Simulation summary

CaPt (R-3m)
functional: r2SCAN+rVV10
density: 6.77 g/cm^3
E_hull (compound itself excluded from the hull): 252 meV per atom
cohesive energy per atom: 4.83 eV atom⁻¹
D(EF): 0.60 per eV per atom

Ba2Sn3S8 (C2/m)
functional: r2SCAN meta-GGA
density: 4.07 g/cm^3
E_hull (compound itself excluded from the hull): 57 meV per atom
cohesive energy per atom: 3.97 eV atom⁻¹